monoclinic Sr₂VO₄F (space group P2₁/c, No. 14)
functional: r²SCAN+rVV10
formation enthalpy: -3.38 eV per atom